Calculated properties

Crystal  Symmetry  Theory  Modulus of elasticity in shear [GPa]  Modulus of elasticity [GPa]
monoclinic Be6Fe2O9  Cm  r2SCAN+U  63  170